First-principles data

formula & space group & case & theory & remark & equilibrium log₁₀[c_pair/(c_1 c_2)] in dilute solution at 100 °C (c_1 and c_2 for unpaired atoms, all concentrations per host atom) & equilibrium log₁₀[c_pair/(c_1 c_2)] in dilute solution at 400 °C (c_1 and c_2 for unpaired atoms, all concentrations per host atom) \\
\hline
Cu & Fm-3m & Mn-Ti pair (Mn on Cu's site and Ti on Cu's site), 108-site supercell & RPBE on rescaled r²SCAN geometries & not checked against measurements; only an order of magnitude, with no vibrational entropy & 2.0 & 1.8 \\
Mo & Im-3m & pair of substitutional magnesium (replacing molybdenum) and interstitial carbon atoms, supercell with 108 lattice sites & RPBE on rescaled r²SCAN geometries & not checked against measurements; the interaction reaches far, so further shells and periodic images may matter; only an order of magnitude, with no vibrational entropy & 3.9 & 2.6 \\